First-principles data

Task: estimate the PBEsol result for a (100)-oriented surface of Ni$_2$GeSi in P2$_1$ (film thickness 13.8 Å).
Answer: mean distance to the nearest neighbour 2.339 Å, distance between the film's outermost nuclei 12.61 Å and shortest distance between two atoms 2.242 Å

Q: What does r2SCAN give for a (11-20)-oriented surface of TiSi$_3$C$_4$ in P3m1 (film thickness 6.3 Å)?
A: The mean distance to the nearest neighbour is 1.830 Å, the distance between the film's outermost nuclei is 5.004 Å and the shortest distance between two atoms is 1.761 Å.